Calculated properties

1. pristine m-HfO<sub>2</sub>(-111), ordered monolayer of the carboxylic acid C11H5F17O2 (R-COOH → RCOO* + H*, R = 1H,1H,2H,2H-perfluorodecyl, H* on a surface anion), grafting density 2.29 molecules/nm², 1 per simulation cell: BEEF-vdW on rev-vdW-DF2 geometries (remark: not checked against measurements) energy change per molecule on reaction of the gas with the uncoated surface (negative if energy is released) -2.85 eV
2. (111) face of bare copper, ordered monolayer of the phosphonic acid C6H6F9O3P (R-PO(OH)2 → RPO3H* + ½ H2, R = 1H,1H,2H,2H-perfluorohexyl), grafting density 2.6 molecules/nm², 1 per simulation cell: optB88-vdW on rev-vdW-DF2 geometries (remark: not checked against measurements) energy change per molecule on reaction of the gas with the uncoated surface (negative if energy is released) -1.68 eV
3. (0001) face of bare cobalt, ordered monolayer of the sulfonic acid C8H18O3S (R-SO3H → RSO3* + ½ H2, R = octyl), grafting density 3.81 molecules/nm², 1 per simulation cell: rev-vdW-DF2 (remark: not checked against measurements) energy change per molecule on reaction of the gas with the uncoated surface (negative if energy is released) -1.81 eV, area-normalised energy of reaction between the uncoated substrate and the vapour (negative when exothermic) -6.9 eV/nm², work function of the surface without the monolayer 5.22 eV
4. adsorbate-free anatase TiO<sub>2</sub>(101), ordered monolayer of the thiol C18H38S (R-SH → RS* + H*, R = octadecyl, H* on a surface anion), grafting density 3.45 molecules/nm², 2 per simulation cell: optB88-vdW on rev-vdW-DF2 geometries (remark: not checked against measurements; protons moved, so the layer isn't quite the equation's product) energy change per molecule on reaction of the gas with the uncoated surface (negative if energy is released) -2.95 eV
5. hydroxyl-terminated α-Al<sub>2</sub>O<sub>3</sub>(0001) (bridging OH, 15.3 nm⁻²), ordered monolayer of the silanetriol C11H26O3Si (O-H* + R-Si(OH)3 → O-Si(OH)2R* + H2O, R = undecyl), grafting density 5.11 molecules/nm², 1 per simulation cell: BEEF-vdW on rev-vdW-DF2 geometries (remark: not checked against measurements; the silanes aren't cross-linked) energy change per molecule on reaction of the gas with the uncoated surface (negative if energy is released) -0.19 eV
6. bare W(110), ordered monolayer of the alkyne C8H6 (R-C≡CH → RCC* + ½ H2, R = phenyl), 4.04 molecules per nm², 2 per cell: BEEF-vdW on rev-vdW-DF2 geometries (remark: not checked against measurements) energy change per molecule on reaction of the gas with the uncoated surface (negative if energy is released) -3.53 eV, work function of the surface without the monolayer 5.07 eV
7. bare Mo(110), ordered monolayer of the alkyne C8H6 (R-C≡CH → RCC* + ½ H2, R = phenyl), 4.77 molecules per nm², 2 per cell: rev-vdW-DF2 (remark: not checked against measurements) energy change per molecule on reaction of the gas with the uncoated surface (negative if energy is released) -3.65 eV, area-normalised energy of reaction between the uncoated substrate and the vapour (negative when exothermic) -17.4 eV/nm², work function of the surface without the monolayer 4.82 eV
8. bare Cu2O(111), ordered monolayer of the phosphonic acid C7H9O3P (R-PO(OH)2 → RPO3H* + H*, R = benzyl, H* on a surface anion), 3.23 molecules per nm², 1 per cell: r2SCAN+rVV10 on rev-vdW-DF2 geometries (remark: not checked against measurements; a non-stoichiometric surface may be more stable; includes a rearrangement of the surface) energy change per molecule on reaction of the gas with the uncoated surface (negative if energy is released) -2.78 eV
9. (0001) face of bare ruthenium, ordered monolayer of the sulfonic acid C8H18O3S (R-SO3H → RSO3* + ½ H2, R = octyl), grafting density 3.17 molecules/nm², 1 per simulation cell: rev-vdW-DF2 (remark: not checked against measurements) energy change per molecule on reaction of the gas with the uncoated surface (negative if energy is released) -2.27 eV, area-normalised energy of reaction between the uncoated substrate and the vapour (negative when exothermic) -7.2 eV/nm², work function of the surface without the monolayer 5.38 eV
10. (111) face of bare gold, ordered monolayer of the alkyne C10H18 (R-C≡CH → RCC* + ½ H2, R = octyl), grafting density 3.92 molecules/nm², 2 per simulation cell: optB88-vdW on rev-vdW-DF2 geometries (remark: not checked against measurements; without the herringbone reconstruction) energy change per molecule on reaction of the gas with the uncoated surface (negative if energy is released) -0.60 eV
11. pristine m-WO<sub>3</sub>(001), ordered monolayer of the phosphonic acid C8H19O3P (R-PO(OH)2 → RPO3H* + H*, R = octyl, H* on a surface anion), grafting density 1.84 molecules/nm², 1 per simulation cell: BEEF-vdW on rev-vdW-DF2 geometries (remark: not checked against measurements; protons moved, so the layer isn't quite the equation's product) energy change per molecule on reaction of the gas with the uncoated surface (negative if energy is released) -1.99 eV
12. (110) face of bare tantalum, ordered monolayer of the phosphonic acid C18H39O3P (R-PO(OH)2 → RPO3H* + ½ H2, R = octadecyl), grafting density 5.21 molecules/nm², 2 per simulation cell: optB88-vdW on rev-vdW-DF2 geometries (remark: not checked against measurements) energy change per molecule on reaction of the gas with the uncoated surface (negative if energy is released) -5.09 eV
13. H/Si(111) (1 ML, on-top sites), ordered monolayer of the alkene C14H12 (Si-H* + R-CH=CH2 → Si-CH2CH2R*, R = biphenyl-4-yl), grafting density 5.21 molecules/nm², 2 per simulation cell: r2SCAN+rVV10 on rev-vdW-DF2 geometries (remark: not checked against measurements) energy change per molecule on reaction of the gas with the uncoated surface (negative if energy is released) -1.78 eV
14. (111) face of bare silver, ordered monolayer of the phosphonic acid C18H39O3P (R-PO(OH)2 → RPO3H* + ½ H2, R = octadecyl), grafting density 3.97 molecules/nm², 2 per simulation cell: r2SCAN+rVV10 on rev-vdW-DF2 geometries (remark: not checked against measurements) energy change per molecule on reaction of the gas with the uncoated surface (negative if energy is released) -2.85 eV, work function of the surface without the monolayer 4.55 eV
15. adsorbate-free TiN(100), ordered monolayer of the alkyne C10H18 (R-C≡CH → RCC* + ½ H2, R = octyl), grafting density 3.2 molecules/nm², 2 per simulation cell: optB88-vdW on rev-vdW-DF2 geometries (remark: not checked against measurements) energy change per molecule on reaction of the gas with the uncoated surface (negative if energy is released) -1.23 eV